Computed values

monoclinic SnAg8Sr3 (space group Cm, No. 8), neutral Ag vacancy defect (site 1 of 4), cell size N_atoms = 36
functional: r2SCAN+SOC
density of states within about 0.4 eV of the Fermi energy: 0.388 states/eV per atom

LuSc3HfN4 (space group Cm)
functional: DFT-r2SCAN
density of states within about 0.4 eV of the Fermi energy: 0.324 states/eV per atom
alloy formation enthalpy from the I4/m parent compounds Sc4HfN4 and Lu4HfN4: 11.71 meV atom⁻¹

La2Ni3P4 (space group P-4m2), neutral Ni vacancy (site 2 of 3), 36-atom cell
functional: r2SCAN+rVV10
density of states within about 0.4 eV of the Fermi energy: 0.400 states/eV per atom

LaScNiP2 (space group P63mc), neutral Ni vacancy, 30-atom cell
functional: DFT-r2SCAN
remark: doubtful: the average over energy may be far from the value at the Fermi level itself, and can even change the other way
density of states within about 0.4 eV of the Fermi energy: 0.203 states/eV per atom

tetragonal Fe8S4TeSe3 (space group I4mm, No. 107)
functional: r2SCAN+D3(BJ)
density of states within about 0.4 eV of the Fermi energy: 0.646 states/eV per atom
alloy formation enthalpy from the P4mm parent compounds Fe2SSe and Fe2STe: 1.629 meV atom⁻¹

monoclinic Zr8N2O3 (space group C2/m, No. 12)
functional: DFT-HSE06
density of states within about 0.4 eV of the Fermi energy: 0.286 states/eV per atom

NiAs-type titanium monoselenide, Ti-site Sn, site fraction 1/18
functional: DFT-PBEsol
density of states within about 0.4 eV of the Fermi energy: 0.678 states/eV per atom

orthorhombic Mo11W (space group Immm, No. 71)
functional: DFT-HSE06
density of states within about 0.4 eV of the Fermi energy: 0.445 states/eV per atom

TiNb3Co7Cu (space group Cm), neutral Nb vacancy (next to 9 Co, 3 Cu, 3 Nb and 1 Ti), 36-atom cell
functional: r2SCAN+rVV10
density of states within about 0.4 eV of the Fermi energy: 1.230 states/eV per atom

Ti4RuNi3 (space group P4/mmm), Mo substituting for Ru, 1 in 4
functional: DFT-HSE06
density of states within about 0.4 eV of the Fermi energy: 0.810 states/eV per atom

rhombohedral BiSc2S (space group R-3m, No. 166), Bi-site W, site fraction 1/7
functional: r2SCAN+rVV10+SOC
density of states within about 0.4 eV of the Fermi energy: 0.584 states/eV per atom

tetragonal Ir3Fe (space group P4/mmm, No. 123), Ir-site Mo (site 1 of 2), site fraction 1/24
functional: DFT-HSE06
remark: doubtful: the cell isn't fully relaxed
density of states within about 0.4 eV of the Fermi energy: 0.672 states/eV per atom
total magnetic moment per cell: 0.003 μ_B
largest local magnetic moment (spin contribution): 3.664 μ_B

tetragonal NiRh3La2As4 (space group P-4m2, No. 115), As-site Ge (site 3 of 3), x_Ge = 12.5%
functional: DFT-PBEsol
density of states within about 0.4 eV of the Fermi energy: 0.642 states/eV per atom

rhombohedral Al3IrHf2 (space group R-3m, No. 166), neutral Hf antisite on the Al site, cell size N_atoms = 24
functional: DFT-PBEsol
density of states within about 0.4 eV of the Fermi energy: 0.718 states/eV per atom

Ru2B3 (space group P63/mmc), Ga substituting for Ru, 25% Ga
functional: DFT (LDA)
density of states within about 0.4 eV of the Fermi energy: 0.443 states/eV per atom

V6RhCo (space group Pm-3), neutral Co-on-V antisite, 32-atom cell
functional: DFT-r2SCAN
density of states within about 0.4 eV of the Fermi energy: 0.980 states/eV per atom

tetragonal Au3Mg2Ca (space group P4/mmm, No. 123)
functional: DFT-PBEsol
density of states within about 0.4 eV of the Fermi energy: 0.372 states/eV per atom

orthorhombic MoWZr2S8 (space group Pmm2, No. 25)
functional: r2SCAN+D3(BJ)
density of states within about 0.4 eV of the Fermi energy: 0.511 states/eV per atom

hexagonal Al3GdC3 (space group P6_3/mmc, No. 194), neutral C vacancy defect (3-fold site), cell size N_atoms = 42
functional: DFT-HSE06
density of states within about 0.4 eV of the Fermi energy: 0.092 states/eV per atom
DOS spin polarization near E_F: 18.96 %
total magnetic moment per cell: 43.51 μ_B
largest local magnetic moment (spin contribution): 7.066 μ_B

orthorhombic Cu2CoSc3 (space group Cmmm, No. 65)
functional: HISS
density of states within about 0.4 eV of the Fermi energy: 0.542 states/eV per atom
DOS spin polarization near E_F: -2.77 %
largest local magnetic moment (spin contribution): 1.648 μ_B

rhombohedral AgNi2PdSc4 (space group R-3m, No. 166), neutral Sc antisite on the Pd site, cell size N_atoms = 32
functional: HSE03
density of states within about 0.4 eV of the Fermi energy: 0.611 states/eV per atom

tetragonal zirconium monosulfide (space group P4/nmm, No. 129), Zr-site Cr, site fraction 1/16
functional: DFT-HSE06
density of states within about 0.4 eV of the Fermi energy: 0.437 states/eV per atom
DOS spin polarization near E_F: -1.19 %
total magnetic moment per cell: 3.549 μ_B
largest local magnetic moment (spin contribution): 3.935 μ_B

orthorhombic Al4CuIr3La2 (space group C222, No. 21), Al-site Zn (site 2 of 3), site fraction 1/12
functional: DFT-HSE06
density of states within about 0.4 eV of the Fermi energy: 0.536 states/eV per atom

VGa4 (space group Im-3m)
functional: BEEF-vdW
density of states within about 0.4 eV of the Fermi energy: 0.784 states/eV per atom
DOS spin polarization near E_F: -13.87 %
largest local magnetic moment (spin contribution): 0.441 μ_B

cubic AuPdTi6 (space group Pm-3, No. 200)
functional: DFT-PBEsol
density of states within about 0.4 eV of the Fermi energy: 1.201 states/eV per atom

tetragonal Ga4NiRh3Ca2 (space group P-4m2, No. 115)
functional: DFT-PBEsol
density of states within about 0.4 eV of the Fermi energy: 0.395 states/eV per atom

Pd4Zn2GaSn (space group P4/mmm), Cd substituting for Zn (14-fold site), 1 in 8
functional: DFT-HSE06
density of states within about 0.4 eV of the Fermi energy: 0.280 states/eV per atom

cubic FeMnAs (space group F-43m, No. 216), Mn-site Mg, site fraction 1/8
functional: DFT-PBEsol
remark: doubtful
density of states within about 0.4 eV of the Fermi energy: 0.629 states/eV per atom
DOS spin polarization near E_F: 85.10 %
total magnetic moment per cell: 11 μ_B
largest local magnetic moment (spin contribution): 2.411 μ_B

hexagonal Mo2NbTiN4 (space group P-6m2, No. 187), neutral Nb vacancy defect, cell size N_atoms = 32
functional: DFT-r2SCAN
density of states within about 0.4 eV of the Fermi energy: 0.508 states/eV per atom

hexagonal SnPd2Ca (space group P6_3/mmc, No. 194), Sn-site Pb, site fraction 1/8
functional: rev-vdW-DF2
density of states within about 0.4 eV of the Fermi energy: 0.510 states/eV per atom

rhombohedral ZnCuRh2Sc4 (space group R-3m, No. 166)
functional: DFT-HSE06
density of states within about 0.4 eV of the Fermi energy: 0.503 states/eV per atom

tetragonal Ga4RhIr2 (space group I4/mmm, No. 139), Rh-site Ru, site fraction 1/4
functional: DFT-r2SCAN
density of states within about 0.4 eV of the Fermi energy: 0.386 states/eV per atom